Simulation summary

With WC, we obtain for GeSc2STe3 in Imm2 a calculated direct gap Eg,dir of 0.402 eV.